WC gives lithia (Li$_{2}$O) (Fm$\bar{3}$m, cubic) (under biaxial strain of -4.5% in the (110) plane, other dimensions fixed) an E$_{strain}$ of 23.19 meV atom⁻¹ and an average in-plane normal stress (+ tensile, − compressive) of -11.01 GPa.